Calculated properties

rhombohedral TiCrC2 in R-3m, #166 by GGA-PBEsol => DOS within ~0.4 eV of E_F 0.552 states/eV per atom
rhombohedral Al2CS (11-20) in R3m, #160, 6.9 Å film by r²SCAN => surface formation energy 1.31 J m⁻²
trigonal ScAlN2 (11-20) in P3m1, #156, 8.3 Å film by GGA-PBEsol => surface formation energy 1.57 J m⁻²
trigonal PbSbAsO6 in P312, #149 by GGA-PBE => isotropic aggregate V_P 5.066 km/s, aggregate shear-wave velocity V_S 2.708 km/s, Θ_D (elastic) 371.5 K